Calculated properties

Ag2HgGeSeTe3 (Ama2, no. 40)
functional: DFT-r2SCAN
formation energy: -0.15 eV/atom